crystal	space group	system	functional	remark	net magnetization [Bohr magnetons per atom]	expt.
Hf3Cr2C2N3	R3m, No. 160	-	r2SCAN	-	0.5	-
CoNi3	P-6m2, No. 187	+1.5% biaxial strain parallel to (0001)	PBEsol+SOC	-	0.9	unstrained Co0.25Ni0.75 (alloy, fcc, Fm-3m): saturation moment per atom = 0.876 μB (298 K)
CsCl-type MnPd	-	-3% (111) biaxial strain, out-of-plane dimension fixed	r2SCAN	not the ground state	2.3	-
FeIn2SnO6	R-3	spins ferromagnetic	BEEF-vdW	-	0.4	-
MnH12TeO9	R3, No. 146	under 3 GPa pressure	r2SCAN	-	0.2	-
Co4Al3Si	P4/mmm, No. 123	under 10 GPa pressure	PBEsol+SOC	-	0.1	-
Fe7Co2Al3	Cm, No. 8	-	PBEsol	-	1.3	-
ScMnNi4	F-43m, No. 216	-	AM05	-	0.9	-
CaFeSi2	Cmcm, No. 63	constrained to the CaFeGe2 lattice	PBEsol	-	0.0	-
NpCuPO	P4/nmm	+0.8% uniaxial strain along [001]	r2SCAN	-	0.8	-
La2FePdGe4	Amm2	spins ferromagnetic	SOGGA	-	0.2	-
NiVO4	Imma, No. 74	+1.2% biaxial strain parallel to (001)	r2SCAN	-	0.2	-
FeNiTe	P-3m1, No. 164	-	LDA (VWN)	-	0.9	-
spinel cadmium chromium sulfide	Fd-3m, No. 227	-	BLYP	-	0.9	saturation moment per atom = 0.843 μB (spinel)
Mn3NbZn8	P3m1, No. 156	-	PBEsol	-	0.7	-
Fe3In4	C2/m, No. 12	-	SCAN+rVV10	-	0.0	-
MgV2P2O10	C2/m, No. 12	uniaxial [010] strain of +2%	HSE12s	-	0.1	-
ErRu2GaC	Cmcm, No. 63	-	r2SCAN	-	0.6	-
VPt2S2Se4	P3m1, No. 156	spins antiparallel between neighbouring (10-10) planes	HSE06+D3(BJ)	-	0.0	-
CuPtF6	P-31c, No. 163	-	HSE06	-	0.1	-
NiOBr	Pmmn, No. 59	-	HSE06	-	0.3	-
Fe3PbTe2	P63/mmc, No. 194	-	rVV10	-	1.1	-
triuranium octaoxide	P-62m, No. 189	initial space group P-62m	HSE06	-	0.2	-
IrF4	Fdd2	at 2.5 GPa	HSE12s	-	0.2	-